rev-vdW-DF2 predicts that the bond-breaking step that turns adsorbed PH₂ into adsorbed PH plus hydrogen adatom on Al/Ru-terminated RuAl(110) (remark: this method missed its lab check; the saddle is mainly another motion than the bond's breaking) has an activation barrier from the adsorbed reactant of 0.43 eV. RPBE//rev-vdW-DF2 predicts that the CO-covered Al/Cu-terminated θ-CuAl₂(101) surface (periodic surface cell of 1.41 square nanometres) (remark: not checked against measurements) has a mean adsorption energy per adsorbate (negative if bound) (0.7 per nm²) of -0.06 eV and a mean adsorption energy per adsorbate (negative if bound) (4.3 per nm²) of -0.29 eV. rev-vdW-DF2 gives the dissociation of adsorbed MoF₆ into adsorbed MoF₅ and F on the Cl-covered, Si-terminated Mo₃Si(110) surface (7.4 Cl nm⁻²) (periodic surface cell of 1.35 square nanometres) (remark: this method missed its lab check on clean surfaces' barriers; the layer rearranges into a higher form than its reference, and a lower one may exist; any barrier to entering the layer is left out) an energy of the transition state relative to the gas-phase reactant of -0.65 eV. rev-vdW-DF2 on r2SCAN+rVV10 geometries predicts that one triplet O2 molecule in Ga₂O₃ in non-crystalline form (remark: not checked against measurements; a learned potential made the glass; the search can miss sites where the gas takes an electron or reacts) has a solution energy at the lowest site (from the free gas, negative if bound, median over 5 cells) of 0.79 eV. r2SCAN on HSE06 geometries gives Mn on Ga's site next to a vacancy of N in wurtzite GaN (P63mc) (charge -1, spin 2, about C1 symmetry, nucleus: N with 4 Ga at 1.94 to 1.95 Å, 4.31 Å from the atom with the most spin) (remark: may be spin-contaminated) a quadrupole coupling eQVzz/h of ¹⁴N of 0.25 MHz and a net spin on the atom (in its Voronoi cell) of -0.028 electrons. r2SCAN with a full core hole gives an O atom (neighbours Ga at 1.85 Å (which has 4 O), Ga at 1.94 Å (5 O), In at 2.20 Å (6 O)) in amorphous 1:2:1 indium-gallium-zinc oxide (quenched, defect-free, sample ID 6, 1 eV broadening applied, energy calibrant: measured ZnO peak) (remark: not checked against measurements; a learned potential made the glass) a peak cross-section of the O K-edge absorption (1st of 3 peaks) of 1.29 Mb, a peak cross-section of the O K-edge absorption (2nd of 3 peaks) of 0.66 Mb and a peak cross-section of the O K-edge absorption (3rd of 3 peaks) of 0.64 Mb. r2SCAN on HSE06 geometries gives a complex of a substitutional Hf impurity at the Zr site and a substitutional Nb impurity at the Zr site in monoclinic ZrO₂ (P2₁/c) (charge -1, spin 1, about C1 symmetry, nucleus: O with 2 Zr at 2.14 to 2.23 Å, 1 Hf at 2.19 Å and 1 Nb at 2.23 Å, 2.23 Å from the atom with the most spin) a quadrupole coupling eQVzz/h of ¹⁷O of -0.79 MHz and a net spin on the atom (in its Voronoi cell) of 0.060 electrons. harmonic transition-state theory on r2SCAN+rVV10//rev-vdW-DF2 predicts that Mo(c-C(CH₂)CHCHCHCHCH)* → Mo* + c-C(CH₂)CHCHCHCHCH* on Mo(110) (remark: the same calculation in rev-vdW-DF2 missed its lab check on barriers; an adsorbate's ring lies on the surface, and has nearly left its metal) has a log10 of the forward rate constant in s⁻¹ (200 °C) of 5.8, a log10 of the forward rate constant in s⁻¹ (300 °C) of 7.0 and a log10 of the forward rate constant in s⁻¹ (400 °C) of 7.9. r2SCAN ΔSCF on r2SCAN+rVV10 geometries gives a C atom (bonded to 3 H and N; one of 6 alike) of intact adsorbed HfCp(NMe2)3 on bare Cu₂O (111) substrate (surface coverage 0.81 nm⁻²) (remark: not checked against measurements; another termination may be more stable; the surface is metastable, as it has a lower form; partly dissociated, with a bond stretched by over 18%) a core-level C 1s binding-energy shift (relative to C bonded to 3 H and N in gaseous HfCp(NMe2)3) of -0.52 eV, an initial-state part of the C 1s shift (relative to C bonded to 3 H and N in gaseous HfCp(NMe2)3) of 1.12 eV and a final-state (screening) part of the C 1s shift (relative to C bonded to 3 H and N in gaseous HfCp(NMe2)3) of -1.64 eV. LAK on r2SCAN geometries predicts that an H atom (of a hydroxyl; nearest O at 0.989 and 1.77 Å; its O has In at 2.07 Å (which has 5 O), In at 2.15 Å (6 O)) at interstitial H (charge +1; as a hydroxyl; nearest metals Zn at 2.4 Å, In at 2.6 Å, In at 2.7 Å, In at 2.7 Å and Zn at 3.0 Å) in amorphous indium zinc oxide with an atomic In:Zn ratio of 2:1 (remark: such values missed their lab check, which had only other elements; a learned potential made the glass; includes a lasting rearrangement of the glass) has a quadrupole coupling C_Q of ²H of 0.216 MHz and a field-gradient asymmetry η of 0.07. r2SCAN+rVV10 gives a single Fe adatom on TiN(111), with a full layer of O in the places of the next N (unreacted with the surface) (remark: this method missed its lab check; an idealized termination) a binding energy against the free atom (positive if bound) of 2.91 eV. rev-vdW-DF2 predicts that H adsorbed as a single atom on RhAl(110) with Al/Rh termination and 5.9 Al(CH₃) units per nm² preadsorbed (periodic surface cell of 1.01 square nanometres) (remark: this method missed its lab check on clean surfaces) has a formation energy (against H2(g)) of 0.00 eV and a change in adsorption energy from the clean surface (positive if weaker) of 0.50 eV.